Relaxed structures from a DFT study of these cases:
- an N dangling bond (backed by two Si and one Ga) with Se in place of the N near the interface of Si3N4 on the polar faces of Al0.25Ga0.75N
- an N dangling bond (backed by two Si and one Ga) near the interface of Si3N4 on the polar faces of Al0.25Ga0.75N

They can include metastable forms and reference structures, such as a clean host or a free molecule. Learned potentials proposed many of the starting structures, and made any amorphous part.

A periodic cell (Al20Ga55H20N145SeSi50), relaxed in r2SCAN:
291
Lattice="11.4786 0 0 -0.4415 11.4701 0 -0.3003 -0.2072 23.7841" pbc="T T T"
H 7.267 10.318 0.015
N 10.195 1.202 0.478
N 0.039 6.631 0.541
N 9.17 4.407 0.68
N 6.989 1.982 0.773
N 3.832 2.719 0.834
N 0.748 3.522 0.84
N 6.09 5.03 0.765
N 2.125 8.898 0.824
N 10.562 9.681 0.807
N 4.303 11.084 0.777
N 1.635 0.418 0.933
N 3.101 5.806 0.931
N 8.302 7.371 0.914
N 5.242 8.043 0.896
N 7.466 10.424 0.999
Ga 8.739 2.499 1.24
Al 0.405 1.679 1.35
Ga 10.138 7.859 1.323
Al 9.248 10.967 1.304
Ga 6.536 0.28 1.417
Ga 3.358 0.897 1.429
Ga 5.688 3.19 1.391
Ga 10.948 4.872 1.396
Ga 7.834 5.573 1.441
Al 4.761 6.27 1.441
Ga 1.792 7.049 1.363
Al 0.84 10.187 1.397
Ga 2.578 4.101 1.452
Ga 6.984 8.633 1.531
Ga 3.9 9.33 1.481
N 8.79 2.514 3.243
N 9.229 10.935 3.22
N 0.36 1.753 3.262
N 5.662 3.321 3.347
N 10.965 4.844 3.304
N 10.104 7.839 3.28
N 0.864 10.073 3.307
N 6.527 0.206 3.361
N 3.492 0.955 3.371
N 2.578 4.056 3.397
N 7.824 5.544 3.359
N 4.824 6.327 3.361
N 1.738 7.109 3.358
N 6.947 8.61 3.438
N 3.897 9.318 3.404
Ga 1.687 0.443 3.903
Ga 10.099 1.24 3.928
Ga 6.996 2.014 3.919
Ga 9.202 4.286 3.941
Al 3.043 5.827 3.917
Ga 10.55 9.646 3.914
Ga 3.904 2.752 3.979
Ga 0.806 3.518 3.955
Al 6.087 5.055 3.965
Ga -0.029 6.606 3.979
Ga 8.333 7.339 3.96
Al 5.214 8.076 4
Al 2.14 8.852 3.981
Ga 7.455 10.432 3.953
Ga 4.342 11.14 4.018
N 6.108 5.04 5.85
N 3.002 5.84 5.841
N 1.702 0.456 5.87
N 10.1 1.226 5.878
N 6.987 1.958 5.884
N 3.898 2.746 5.921
N 0.779 3.543 5.907
N 9.256 4.299 5.887
N -0.023 6.55 5.927
N 8.338 7.351 5.892
N 5.189 8.124 5.877
N 2.171 8.845 5.881
N 10.542 9.644 5.863
N 7.421 10.45 5.903
N 4.367 11.124 5.966
Al 6.543 0.213 6.505
Ga 0.396 1.734 6.532
Ga 8.76 2.5 6.492
Ga 5.672 3.257 6.527
Ga 2.574 4.048 6.513
Al 10.985 4.797 6.511
Ga 7.876 5.551 6.489
Ga 4.777 6.316 6.51
Al 1.725 7.091 6.483
Ga 10.116 7.86 6.506
Ga 6.978 8.631 6.477
Al 3.897 9.362 6.514
Ga 0.844 10.142 6.523
Ga 9.214 10.91 6.515
Ga 3.458 0.959 6.554
N 6.527 0.221 8.4
N 8.755 2.505 8.428
N 10.993 4.781 8.407
N 7.831 5.544 8.425
N 1.731 7.092 8.374
N 10.111 7.884 8.442
N 6.945 8.603 8.414
N 3.93 9.328 8.406
N 3.43 0.996 8.519
N 0.439 1.697 8.495
N 5.635 3.282 8.486
N 2.618 4.004 8.473
N 4.831 6.309 8.469
N 0.869 10.188 8.487
N 9.216 10.904 8.464
Ga 10.102 1.246 9.045
Ga 9.201 4.304 9.03
Al 6.113 5.029 9.046
Ga -0.032 6.589 9.019
Ga 8.319 7.351 9
Al 5.226 8.083 9.019
Ga 7.405 10.396 9.013
Ga 6.986 1.99 9.079
Al 3.902 2.753 9.094
Ga 0.848 3.513 9.113
Ga 3.026 5.81 9.084
Ga 2.162 8.853 9.106
Ga 10.585 9.663 9.116
Ga 4.318 11.132 9.068
Al 1.726 0.446 9.153
N 6.135 5.002 10.944
N -0.007 6.623 10.947
N 8.348 7.372 10.911
N 5.211 8.081 10.905
N 7.39 10.392 10.947
N 10.097 1.301 10.969
N 7.043 1.974 11.049
N 3.904 2.761 10.996
N 9.196 4.298 10.961
N 2.971 5.837 11.033
N 4.274 11.049 11.018
N 1.696 0.446 11.087
N 0.827 3.497 11.109
N 2.187 8.802 11.08
N 10.602 9.705 11.094
Ga 10.974 4.853 11.518
Ga 6.987 8.597 11.546
Ga 9.156 10.969 11.495
Ga 6.488 0.166 11.609
Al 0.357 1.709 11.627
Al 8.798 2.531 11.578
Ga 5.675 3.227 11.615
Ga 7.865 5.62 11.587
Ga 4.787 6.274 11.552
Ga 10.108 7.892 11.577
Al 3.935 9.264 11.604
Ga 3.483 0.967 11.704
Al 1.677 7.066 11.677
Ga 2.604 4.054 11.773
Ga 0.942 10.109 11.857
H 0.272 1.594 13.208
H 3.749 1.169 13.303
N 6.074 0.099 13.446
N 8.922 2.959 13.361
N 6.972 8.263 13.426
N 10.804 5.197 13.483
N 8.088 5.793 13.53
N 4.99 6.121 13.453
N 10.007 7.813 13.472
N 1.404 7.155 13.553
N 4.064 8.705 13.557
N 5.537 3.178 13.707
N 2.927 4.282 13.655
Se 8.956 11.131 13.818
H 6.511 3.423 13.914
H -0.006 4.523 13.889
Si 9.166 4.578 13.874
N 1.569 9.835 13.852
Si 8.407 7.459 14.008
Si 5.495 7.625 14.038
H 4.267 9.638 13.955
Si -0.206 6.86 14.119
Si 4.529 4.675 14.204
H 0.436 2.625 14.311
Si 2.392 8.351 14.326
Si 5.497 1.392 14.447
Si 6.915 11.285 14.541
Si 8.709 2.178 14.879
N 0.543 3.379 15.011
Si 2.164 3.901 15.121
N 7.191 1.484 15.221
Si 0.921 10.593 15.179
N 1.486 0.812 15.404
N 9.088 4.026 15.541
N 3.359 2.733 15.707
N 8.476 7.923 15.712
N 10.747 10.563 15.697
N 4.61 0.461 15.799
N 5.711 7.664 15.751
N 6.517 10.219 15.8
N 10.093 1.815 15.912
N 4.684 4.84 15.942
N -0.401 6.806 15.871
N 2.825 8.042 16.016
Si 10.678 3.407 16.083
Si -0.129 0.734 16.207
Si 2.983 1.179 16.169
H 8.625 4.61 16.23
N 1.928 5.256 16.248
Si 7.034 8.643 16.286
Si 4.393 7.92 16.745
Si 4.514 3.351 16.848
Si 9.803 7.626 16.763
N 1.398 10.077 16.836
Si 5.232 10.87 16.806
H 6.373 2.047 16.925
Si 0.487 5.78 17.009
Si 3.424 5.407 17.054
Si -0.247 10.183 17.284
N 4.279 9.546 17.435
N 11.032 4.261 17.469
Si 2.563 9.145 17.513
N 5.671 2.375 17.597
H 6.812 6.056 17.688
N 2.575 1.381 17.814
N 9.392 6.461 17.946
N 10.367 8.9 17.865
N -0.097 0.31 17.958
N 4.051 6.704 17.958
N 7.1 8.786 18.009
N 6.848 0.136 18.051
N 3.472 4.02 18.058
H 2.017 0.647 18.224
N 0.614 6.742 18.459
H 8.712 2.142 18.634
Si 7.927 6.013 18.649
Si 7.371 10.374 18.748
Si 2.652 2.754 18.81
Si 10.048 3.897 18.933
Si 5.91 1.286 19.02
N 9.65 2.214 19.017
N 8.34 4.435 19.183
Si 10.562 6.532 19.23
N 2.112 8.839 19.233
Si 10.366 0.685 19.323
N 8.972 10.675 19.392
Si 10.106 9.298 19.544
Si 6.498 8.137 19.57
Si 4.271 6.284 19.683
N 4.966 -0.05 19.817
N 1.268 3.033 19.83
Si 1.604 7.262 19.822
N 10.916 4.993 19.943
N 3.784 2.325 20.005
N 5.42 4.91 20.02
N 2.566 5.857 20.148
N 7.49 6.868 20.104
N 4.892 7.929 20.131
N 6.389 2.489 20.236
N 9.895 7.769 20.204
N 6.63 9.762 20.18
Si 7.096 4.061 20.293
N 2.136 0.319 20.382
Si 1.111 4.658 20.48
N -0.029 9.883 20.506
Si 1.717 10.063 20.469
Si 4.885 3.381 20.621
Si 3.765 0.757 20.658
Si 4.778 9.744 20.667
Si 1.121 1.597 20.923
N 10.987 0.928 21.035
H -0.382 10.702 21.018
Si 8.682 7.371 21.338
N 0.704 7.366 21.434
H 0.171 8.236 21.395
N 3.138 9.879 21.552
Si 7.256 10.1 21.777
N 8.362 0.289 22.024
N 7.344 4.33 22.032
N 0.764 4.831 22.191
N 9.536 6.029 22.228
N 8.194 8.749 22.184
N 4.072 0.952 22.336
N 4.506 3.66 22.276
N 5.529 10.158 22.268
H 7.559 0.828 22.372
Si 9.802 1.258 22.391
N 1.668 2.306 22.401
N 10.103 3.038 22.383
H 5.473 6.151 22.395
Si -0.172 6.243 22.51
Si 8.952 4.405 22.692
Si 5.764 4.76 22.799
Si 4.05 10.838 22.816
Si 3.421 2.423 22.899
Si 0.365 3.352 22.902
H 1.903 8.667 23.587
H 10.207 9.45 23.567
H 7.943 7.322 23.687
H 4.971 7.892 23.659

A periodic cell (Al20Ga55H20N145SeSi50, charge +1, net moment 1 μB), relaxed in r2SCAN:
291
Lattice="11.4786 0 0 -0.4415 11.4701 0 -0.3003 -0.2072 23.7841" pbc="T T T"
H 7.287 10.312 0.018
N 10.194 1.202 0.473
N 0.038 6.633 0.539
N 9.169 4.409 0.68
N 6.988 1.981 0.776
N 3.828 2.718 0.838
N 0.745 3.524 0.839
N 6.087 5.028 0.769
N 2.127 8.898 0.831
N 10.564 9.682 0.813
N 4.3 11.083 0.78
N 1.636 0.418 0.938
N 3.102 5.805 0.938
N 8.303 7.371 0.918
N 5.244 8.043 0.904
N 7.47 10.423 1.004
Ga 8.738 2.499 1.241
Al 0.406 1.679 1.35
Ga 10.139 7.86 1.327
Al 9.252 10.967 1.309
Ga 6.537 0.278 1.417
Ga 3.358 0.896 1.437
Ga 5.687 3.188 1.395
Ga 10.947 4.874 1.398
Ga 7.833 5.573 1.443
Al 4.762 6.271 1.446
Ga 1.793 7.05 1.365
Al 0.843 10.188 1.403
Ga 2.577 4.101 1.456
Ga 6.986 8.632 1.537
Ga 3.903 9.33 1.488
N 8.796 2.513 3.247
N 9.236 10.935 3.226
N 0.365 1.754 3.265
N 10.97 4.843 3.307
N 10.11 7.84 3.285
N 0.871 10.074 3.315
N 6.534 0.205 3.365
N 3.499 0.954 3.38
N 5.668 3.319 3.353
N 2.583 4.055 3.402
N 7.83 5.544 3.364
N 4.831 6.327 3.367
N 1.744 7.11 3.363
N 6.954 8.611 3.445
N 3.905 9.319 3.413
Ga 1.693 0.444 3.907
Ga 10.105 1.24 3.931
Ga 7.003 2.012 3.922
Ga 9.208 4.285 3.943
Al 3.05 5.827 3.917
Ga 10.557 9.646 3.917
Ga 3.91 2.752 3.983
Ga 0.811 3.517 3.957
Al 6.094 5.054 3.968
Ga -0.023 6.605 3.979
Ga 8.339 7.339 3.963
Al 5.223 8.076 4.005
Al 2.147 8.852 3.984
Ga 7.463 10.432 3.957
Ga 4.351 11.141 4.024
N 3.013 5.839 5.844
N 1.714 0.458 5.881
N 10.113 1.225 5.886
N 7.001 1.956 5.894
N 3.91 2.745 5.929
N 0.79 3.54 5.915
N 9.266 4.296 5.893
N 6.12 5.038 5.855
N -0.013 6.548 5.931
N 8.348 7.351 5.899
N 5.203 8.125 5.886
N 2.184 8.845 5.888
N 10.554 9.644 5.872
N 7.436 10.451 5.912
N 4.382 11.125 5.978
Al 6.56 0.211 6.513
Ga 0.405 1.733 6.537
Ga 8.774 2.498 6.496
Ga 5.684 3.256 6.526
Ga 2.585 4.048 6.511
Al 10.995 4.795 6.512
Ga 7.889 5.55 6.488
Ga 4.788 6.315 6.507
Al 1.737 7.089 6.479
Ga 10.128 7.858 6.503
Ga 6.991 8.634 6.482
Al 3.91 9.362 6.515
Ga 0.857 10.141 6.522
Ga 9.228 10.911 6.52
Ga 3.472 0.958 6.556
N 6.554 0.214 8.42
N 8.775 2.499 8.441
N 11.007 4.777 8.413
N 7.848 5.542 8.43
N 1.747 7.09 8.373
N 10.127 7.882 8.443
N 6.965 8.61 8.428
N 3.949 9.329 8.412
N 3.452 0.993 8.536
N 0.451 1.693 8.513
N 5.652 3.28 8.491
N 2.634 4.002 8.478
N 4.846 6.31 8.469
N 0.889 10.188 8.494
N 9.24 10.905 8.479
Ga 9.216 4.3 9.031
Al 6.127 5.03 9.039
Ga -0.016 6.587 9.011
Ga 8.335 7.35 8.996
Al 5.244 8.082 9.017
Ga 7.439 10.396 9.032
Al 1.742 0.446 9.149
Ga 10.117 1.243 9.063
Ga 7.003 1.992 9.082
Al 3.921 2.756 9.089
Ga 0.865 3.511 9.111
Ga 3.042 5.81 9.078
Ga 2.181 8.848 9.097
Ga 10.607 9.655 9.108
Ga 4.344 11.127 9.064
N 6.147 5.004 10.938
N 0.009 6.619 10.941
N 8.366 7.372 10.909
N 5.231 8.083 10.905
N 10.114 1.295 11.012
N 3.925 2.761 11.007
N 9.211 4.29 10.969
N 2.986 5.835 11.029
N 7.452 10.397 10.993
N 4.314 11.045 11.038
N 1.728 0.45 11.107
N 7.061 1.975 11.053
N 0.844 3.492 11.114
N 2.212 8.795 11.072
N 10.641 9.692 11.095
Ga 10.991 4.851 11.502
Ga 4.802 6.274 11.547
Ga 7.003 8.59 11.55
Ga 9.236 10.962 11.512
Ga 6.535 0.166 11.614
Ga 3.527 0.967 11.632
Al 0.382 1.715 11.645
Al 8.805 2.535 11.595
Ga 5.702 3.237 11.62
Ga 7.875 5.62 11.57
Ga 10.124 7.878 11.573
Al 3.954 9.254 11.604
Al 1.691 7.062 11.668
Ga 2.615 4.061 11.771
Ga 0.973 10.097 11.837
H 0.279 1.578 13.226
H 3.964 1.208 13.353
N 8.909 2.948 13.39
N 6.96 8.237 13.421
N 6.195 0.112 13.458
N 10.815 5.186 13.469
N 8.085 5.779 13.512
N 4.985 6.121 13.45
N 1.4 7.155 13.544
N 10.003 7.787 13.469
N 4.056 8.708 13.556
N 5.547 3.183 13.697
N 2.937 4.276 13.65
Si 9.177 4.583 13.845
N 1.565 9.84 13.813
H 6.518 3.408 13.926
H 0.005 4.513 13.871
Se 8.969 10.692 13.905
Si 8.393 7.439 14
Si 5.48 7.622 14.04
H 4.263 9.631 13.97
Si -0.205 6.845 14.113
Si 4.54 4.672 14.199
H 0.437 2.639 14.296
Si 2.384 8.349 14.315
Si 5.376 1.36 14.353
Si 7.397 -0.115 14.645
Si 8.654 2.328 14.971
N 0.555 3.382 15.008
Si 2.175 3.912 15.117
Si 0.904 10.608 15.116
N 7.219 1.516 15.274
N 1.487 0.811 15.395
N 9.089 4.078 15.545
N 10.675 10.648 15.572
N 3.358 2.729 15.696
N 8.443 7.894 15.706
N 4.59 0.44 15.772
N 5.673 7.682 15.753
N 6.511 10.228 15.826
N 10.085 1.854 15.867
N 4.686 4.834 15.939
N -0.42 6.785 15.862
N 2.791 8.052 16.006
Si 10.693 3.437 16.073
Si -0.125 0.808 16.178
Si 2.987 1.18 16.17
H 8.652 4.695 16.223
N 1.93 5.264 16.242
Si 7.008 8.635 16.292
Si 4.513 3.346 16.844
Si 9.768 7.584 16.75
Si 4.356 7.937 16.753
N 1.271 10.024 16.756
Si 5.205 10.872 16.815
H 6.353 2.022 16.922
Si 0.489 5.786 17.006
Si 3.426 5.404 17.054
Si -0.365 10.188 17.208
N 4.209 9.572 17.417
N 11.038 4.264 17.468
Si 2.487 9.155 17.472
N 5.65 2.354 17.591
H 6.792 6.045 17.691
N 2.549 1.373 17.804
N 10.274 8.911 17.808
N -0.153 0.309 17.891
N 9.371 6.435 17.942
N 3.462 4.011 18.047
N 4.037 6.708 17.952
N 7.065 8.778 18.011
N 6.817 0.133 18.056
H 2.007 0.634 18.227
N 0.587 6.764 18.442
H 8.681 2.155 18.656
Si 7.904 6.003 18.657
Si 7.341 10.371 18.746
Si 2.645 2.75 18.809
Si 10.036 3.9 18.931
Si 5.883 1.285 19.03
N 9.639 2.218 18.987
N 8.328 4.429 19.19
Si 10.545 6.525 19.225
N 2.077 8.854 19.2
Si 10.341 0.687 19.305
N 8.951 10.68 19.368
Si 10.077 9.3 19.517
Si 6.478 8.133 19.578
Si 4.253 6.286 19.682
N 4.947 -0.056 19.819
N 1.263 3.036 19.824
Si 1.582 7.274 19.809
N 10.911 4.994 19.935
N 3.784 2.313 19.991
N 5.402 4.909 20.016
N 2.542 5.864 20.129
N 7.473 6.866 20.107
N 4.869 7.929 20.129
N 6.377 2.487 20.237
N 9.874 7.772 20.178
N 6.615 9.758 20.181
Si 7.084 4.056 20.302
N 2.115 0.324 20.369
Si 1.104 4.662 20.479
N -0.055 9.893 20.462
Si 1.693 10.069 20.45
Si 4.871 3.38 20.621
Si 3.746 0.749 20.662
Si 4.757 9.742 20.667
Si 1.105 1.602 20.919
N 10.969 0.933 21.012
H -0.412 10.706 20.98
Si 8.672 7.375 21.334
N 0.684 7.374 21.418
H 0.143 8.239 21.379
N 3.114 9.882 21.54
Si 7.238 10.101 21.779
N 8.348 0.29 22.019
N 7.334 4.331 22.035
N 0.757 4.836 22.187
N 9.53 6.034 22.221
N 8.188 8.754 22.177
N 4.053 0.948 22.337
N 4.492 3.657 22.275
N 5.509 10.152 22.266
H 7.546 0.834 22.364
Si 9.789 1.259 22.388
N 1.655 2.306 22.397
N 10.095 3.04 22.377
H 5.457 6.146 22.396
Si -0.179 6.248 22.509
Si 8.945 4.407 22.692
Si 5.752 4.758 22.804
Si 4.032 10.834 22.819
Si 3.409 2.42 22.904
Si 0.356 3.356 22.902
H 1.905 8.671 23.593
H 10.213 9.452 23.573
H 7.943 7.319 23.691
H 4.974 7.893 23.667

A periodic cell (Al20Ga55H20N145SeSi50, charge +2), relaxed in r2SCAN:
291
Lattice="11.4786 0 0 -0.4415 11.4701 0 -0.3003 -0.2072 23.7841" pbc="T T T"
H 7.303 10.307 0.022
N 10.19 1.202 0.47
N 0.033 6.638 0.541
N 9.165 4.411 0.681
N 6.984 1.981 0.78
N 3.822 2.717 0.843
N 0.74 3.527 0.843
N 6.083 5.026 0.772
N 2.127 8.899 0.839
N 10.564 9.683 0.82
N 4.294 11.083 0.785
N 1.635 0.419 0.946
N 3.099 5.806 0.945
N 8.302 7.372 0.923
N 5.244 8.043 0.911
N 7.47 10.423 1.01
Ga 8.733 2.501 1.245
Ga 10.137 7.862 1.334
Al 9.252 10.968 1.315
Ga 6.535 0.276 1.419
Ga 3.356 0.896 1.446
Al 0.404 1.681 1.352
Ga 5.684 3.187 1.401
Ga 10.943 4.877 1.402
Ga 7.829 5.574 1.448
Ga 1.791 7.051 1.369
Al 0.843 10.189 1.411
Ga 2.574 4.101 1.461
Al 4.761 6.272 1.451
Ga 6.986 8.632 1.544
Ga 3.904 9.329 1.497
N 9.239 10.936 3.232
N 0.367 1.753 3.271
N 8.798 2.512 3.252
N 10.971 4.844 3.311
N 10.112 7.84 3.293
N 0.874 10.075 3.325
N 6.539 0.203 3.37
N 3.503 0.952 3.39
N 5.671 3.317 3.361
N 2.586 4.053 3.409
N 7.833 5.543 3.369
N 4.835 6.327 3.373
N 1.747 7.11 3.369
N 3.911 9.319 3.423
N 6.959 8.611 3.454
Ga 1.697 0.445 3.911
Ga 10.107 1.24 3.935
Ga 7.008 2.009 3.926
Ga 9.21 4.284 3.946
Al 3.055 5.827 3.917
Ga 10.559 9.647 3.921
Ga 3.913 2.75 3.987
Ga 0.814 3.517 3.958
Al 6.098 5.053 3.971
Ga -0.02 6.606 3.981
Ga 8.341 7.338 3.97
Al 5.23 8.075 4.012
Al 2.153 8.852 3.988
Ga 7.468 10.431 3.963
Ga 4.358 11.14 4.031
N 3.024 5.837 5.847
N 1.724 0.458 5.893
N 10.119 1.221 5.894
N 7.012 1.951 5.904
N 3.92 2.742 5.939
N 0.798 3.539 5.918
N 9.273 4.293 5.9
N 6.129 5.036 5.861
N -0.006 6.547 5.936
N 8.353 7.35 5.91
N 5.217 8.124 5.897
N 2.195 8.843 5.893
N 10.559 9.644 5.879
N 7.447 10.45 5.923
N 4.397 11.124 5.993
Al 6.577 0.208 6.525
Ga 0.41 1.734 6.534
Ga 8.784 2.495 6.502
Ga 5.697 3.253 6.525
Ga 2.593 4.047 6.507
Al 11.003 4.793 6.512
Ga 7.897 5.548 6.491
Ga 4.798 6.313 6.508
Al 1.746 7.086 6.475
Ga 10.135 7.856 6.502
Ga 7.003 8.638 6.495
Al 3.923 9.36 6.517
Ga 0.864 10.136 6.514
Ga 9.235 10.91 6.529
Ga 3.485 0.954 6.557
N 6.584 0.207 8.444
N 11.019 4.774 8.418
N 7.86 5.54 8.438
N 1.76 7.084 8.371
N 10.137 7.878 8.446
N 3.967 9.326 8.42
N 0.456 1.694 8.516
N 8.79 2.494 8.454
N 5.67 3.274 8.495
N 2.648 4 8.479
N 4.862 6.308 8.475
N 6.983 8.622 8.454
N 0.897 10.178 8.49
N 9.255 10.904 8.502
N 3.471 0.984 8.557
Ga 9.228 4.297 9.032
Al 6.139 5.025 9.04
Ga -0.003 6.584 9.001
Ga 8.348 7.346 8.997
Al 5.262 8.078 9.02
Al 1.741 0.438 9.117
Ga 10.129 1.242 9.077
Ga 7.021 1.992 9.093
Al 3.94 2.761 9.075
Ga 0.879 3.51 9.106
Ga 3.058 5.809 9.073
Ga 2.196 8.842 9.082
Ga 10.619 9.645 9.101
Ga 7.467 10.399 9.075
Ga 4.38 11.114 9.06
N 6.156 4.993 10.943
N 0.022 6.618 10.933
N 8.377 7.368 10.914
N 5.253 8.082 10.912
N 10.133 1.289 11.049
N 3.945 2.757 11.005
N 9.226 4.284 10.975
N 3.004 5.835 11.028
N 1.727 0.437 11.076
N 7.084 1.976 11.067
N 0.864 3.49 11.117
N 2.235 8.789 11.058
N 10.664 9.675 11.102
N 7.506 10.409 11.086
N 4.364 11.04 11.068
Ga 3.527 0.949 11.468
Ga 11.008 4.85 11.488
Ga 4.819 6.27 11.549
Ga 9.306 10.956 11.538
Al 0.408 1.719 11.645
Al 8.821 2.54 11.619
Ga 5.724 3.228 11.633
Ga 7.885 5.612 11.562
Ga 10.135 7.861 11.574
Ga 7.019 8.582 11.56
Al 3.97 9.242 11.6
Ga 6.575 0.186 11.676
Al 1.703 7.057 11.655
Ga 2.634 4.065 11.766
Ga 0.994 10.083 11.799
H 0.33 1.551 13.228
H 3.871 1.159 13.354
N 8.931 2.955 13.416
N 10.826 5.199 13.445
N 6.969 8.263 13.437
N 6.285 0.245 13.543
N 8.086 5.779 13.502
N 5.021 6.125 13.453
N 1.397 7.157 13.533
N 10 7.79 13.476
N 2.988 4.287 13.637
N 4.052 8.713 13.552
N 5.527 3.127 13.716
H 0.022 4.529 13.847
Si 9.195 4.599 13.833
N 1.554 9.843 13.763
H 6.51 3.228 13.981
Si 8.385 7.426 14.001
Si 5.481 7.636 14.045
H 4.255 9.627 13.988
Si -0.205 6.843 14.107
Se 9.094 10.568 14.128
Si 4.587 4.67 14.199
Si 5.124 1.312 14.272
H 0.476 2.67 14.276
Si 2.374 8.349 14.297
Si 7.411 0.035 14.82
Si 8.733 2.402 15.032
N 0.606 3.427 14.967
Si 0.868 10.607 15.04
Si 2.216 3.947 15.097
N 1.48 0.785 15.398
N 10.55 10.735 15.418
N 7.418 1.564 15.517
N 9.165 4.145 15.544
N 3.359 2.71 15.674
N 8.409 7.866 15.71
N 4.54 0.414 15.76
N 5.633 7.708 15.758
N 6.482 10.243 15.84
N 10.182 1.934 15.865
N 4.701 4.817 15.939
N -0.429 6.776 15.854
N 2.753 8.071 15.992
Si 10.772 3.508 16.058
Si -0.088 0.875 16.191
Si 2.966 1.181 16.188
H 8.739 4.766 16.226
N 1.955 5.294 16.225
Si 6.98 8.638 16.298
N 1.111 9.945 16.648
Si 9.733 7.537 16.741
Si 4.515 3.329 16.839
Si 4.313 7.96 16.762
Si 5.164 10.867 16.833
H 6.36 2.021 16.937
Si 0.512 5.81 17.006
Si 3.444 5.4 17.052
Si -0.498 10.171 17.136
Si 2.392 9.165 17.422
N 4.123 9.599 17.405
N -0.385 4.285 17.479
N 5.621 2.323 17.592
H 6.777 6.03 17.692
N -0.203 0.272 17.836
N 2.486 1.385 17.801
N 10.165 8.91 17.765
N 9.355 6.4 17.939
N 4.027 6.713 17.946
N 3.45 3.999 18.027
N 7.022 8.775 18.013
N 6.77 0.115 18.068
H 1.986 0.637 18.258
N 0.564 6.797 18.431
H 8.747 2.153 18.477
Si 7.882 5.986 18.665
Si 2.631 2.759 18.816
Si 7.304 10.366 18.75
N 9.649 2.219 18.945
Si 10.041 3.906 18.928
Si 5.853 1.279 19.042
N 8.324 4.417 19.197
Si 10.531 6.522 19.221
N 2.03 8.879 19.165
Si 10.314 0.686 19.297
N 8.923 10.685 19.351
Si 10.041 9.303 19.503
Si 6.455 8.126 19.586
Si 4.237 6.287 19.683
N 4.919 -0.064 19.823
N 1.257 3.049 19.832
Si 1.561 7.293 19.8
N 10.907 5 19.935
N 3.781 2.303 19.976
N 5.383 4.905 20.008
N 2.519 5.877 20.114
N 7.457 6.861 20.107
N 4.844 7.928 20.129
N 6.362 2.479 20.242
N 9.852 7.773 20.158
N 6.594 9.751 20.187
Si 7.081 4.037 20.309
N 2.089 0.334 20.359
N -0.087 9.902 20.434
Si 1.664 10.079 20.436
Si 1.098 4.675 20.486
Si 4.859 3.377 20.621
Si 3.723 0.743 20.668
Si 4.73 9.74 20.67
Si 1.085 1.612 20.921
N 10.946 0.945 20.99
H -0.448 10.711 20.959
Si 8.659 7.376 21.333
N 0.664 7.385 21.407
H 0.115 8.244 21.37
N 3.082 9.883 21.53
Si 7.216 10.1 21.784
N 8.33 0.29 22.019
N 7.325 4.326 22.037
N 0.748 4.843 22.191
N 9.522 6.039 22.217
N 8.177 8.757 22.172
N 4.029 0.944 22.339
N 4.477 3.654 22.274
N 5.483 10.146 22.266
H 7.528 0.836 22.36
Si 9.771 1.262 22.39
N 1.638 2.306 22.399
N 10.086 3.043 22.375
H 5.447 6.141 22.395
Si -0.189 6.255 22.513
Si 8.936 4.41 22.694
Si 5.741 4.754 22.807
Si 4.01 10.831 22.824
Si 3.396 2.419 22.912
Si 0.346 3.361 22.907
H 1.906 8.676 23.602
H 10.217 9.455 23.58
H 7.942 7.317 23.696
H 4.974 7.896 23.675
